Simulation summary

Pd6Sr2As in C2/m / r²SCAN / volumetric mass density: 8.58 g/cm^3 / energy above the convex hull of competing phases: 58 meV/atom / cohesive energy per atom: 4.06 eV/atom / density of states at the Fermi level: 0.51 per eV per atom
CaIn3 in Pm-3m / r2SCAN+rVV10 / volumetric mass density: 6.35 g/cm^3 / energy above the convex hull of competing phases: 22 meV/atom / cohesive energy per atom: 2.96 eV/atom / density of states at the Fermi level: 0.39 per eV per atom
Ti5Si in R32 / LDA / volumetric mass density: 4.86 g/cm^3 / energy above the convex hull of competing phases: 46 meV/atom / density of states at the Fermi level: 0.87 per eV per atom
Pb2TeO5 in C2/c / r²SCAN / volumetric mass density: 8.71 g/cm^3 / energy above the convex hull of competing phases: -31 meV/atom / cohesive energy per atom: 4.01 eV/atom [expt.: density = 8.806 g/cm³ (ottoite, calculated from X-ray cell)]
Al2Cu4Y in I4/mmm / r²SCAN / volumetric mass density: 6.40 g/cm^3 / energy above the convex hull of competing phases: 19 meV/atom / cohesive energy per atom: 4.21 eV/atom / density of states at the Fermi level: 0.37 per eV per atom
AcNiAl in P213 / r²SCAN / volumetric mass density: 7.40 g/cm^3 / energy above the convex hull of competing phases: -9 meV/atom / cohesive energy per atom: 4.39 eV/atom / density of states at the Fermi level: 0.26 per eV per atom
Sr2CaTi3O9 in P4/mmm / r2SCAN+rVV10 / volumetric mass density: 4.77 g/cm^3 / energy above the convex hull of competing phases: 24 meV/atom / cohesive energy per atom: 6.59 eV/atom
Ga3ScN4 in Cm / r²SCAN / volumetric mass density: 5.31 g/cm^3 / energy above the convex hull of competing phases: 135 meV/atom / cohesive energy per atom: 4.86 eV/atom
PrPb2SbO6 in R-3 / HSE06 / volumetric mass density: 8.29 g/cm^3 / energy above the convex hull of competing phases: 65 meV/atom
Rb16NiFe15F48 in Fmmm / r2SCAN+U / volumetric mass density: 4.54 g/cm^3 / energy above the convex hull of competing phases: 0 meV/atom
Sb4Te2S in R-3m / r2SCAN+rVV10 / volumetric mass density: 6.04 g/cm^3 / energy above the convex hull of competing phases: 15 meV/atom / cohesive energy per atom: 2.88 eV/atom / density of states at the Fermi level: 0.01 per eV per atom
V3CaO6 in Immm / r²SCAN / volumetric mass density: 4.49 g/cm^3 / energy above the convex hull of competing phases: 96 meV/atom / cohesive energy per atom: 6.06 eV/atom
Zn6Ba3Si4TeO20 in C2/m / r²SCAN / volumetric mass density: 5.03 g/cm^3 / energy above the convex hull of competing phases: -12 meV/atom / cohesive energy per atom: 5.18 eV/atom [expt.: Zn6Ba3Si4TeO20 (monoclinic): density = 5.025 g/cm³ (X-ray)]
Ga6Ni6Li in Immm / r²SCAN / volumetric mass density: 7.67 g/cm^3 / energy above the convex hull of competing phases: 6 meV/atom / cohesive energy per atom: 3.98 eV/atom / density of states at the Fermi level: 0.44 per eV per atom
BiSe2 in P21/c, no spin / r²SCAN / volumetric mass density: 7.27 g/cm^3 / cohesive energy per atom: 2.73 eV/atom
CrDyO4 in I41/amd / r2SCAN+U / volumetric mass density: 5.88 g/cm^3 / energy above the convex hull of competing phases: -14 meV/atom
KNaSe in P4/nmm / r2SCAN+rVV10 / volumetric mass density: 2.77 g/cm^3 / energy above the convex hull of competing phases: 10 meV/atom / cohesive energy per atom: 2.90 eV/atom
Mo2V4O13 in C2/m / r2SCAN+U / volumetric mass density: 4.31 g/cm^3 / density of states at the Fermi level: 0.23 per eV per atom
N8O16Sb7AsF48 in Immm / optB86b-vdW / volumetric mass density: 3.37 g/cm^3 / energy above the convex hull of competing phases: 0 meV/atom
Ru4Ba7O15Br2 in R-3m / r²SCAN / volumetric mass density: 5.67 g/cm^3 / energy above the convex hull of competing phases: -1 meV/atom / cohesive energy per atom: 5.27 eV/atom / density of states at the Fermi level: 0.08 per eV per atom
HfAl6Lu17O36 in P1 / r²SCAN / volumetric mass density: 8.75 g/cm^3 / energy above the convex hull of competing phases: 60 meV/atom / cohesive energy per atom: 7.06 eV/atom
Ir8C in Fm-3m, no spin / r²SCAN / volumetric mass density: 21.16 g/cm^3 / cohesive energy per atom: 6.85 eV/atom / density of states at the Fermi level: 0.962 per eV per atom
Zn2RhLi5 in R-3m / r²SCAN / volumetric mass density: 3.68 g/cm^3 / energy above the convex hull of competing phases: 18 meV/atom / cohesive energy per atom: 2.23 eV/atom / density of states at the Fermi level: 0.37 per eV per atom
Ba3VO5 in P4/ncc / r2SCAN+U / volumetric mass density: 5.69 g/cm^3 / energy above the convex hull of competing phases: -11 meV/atom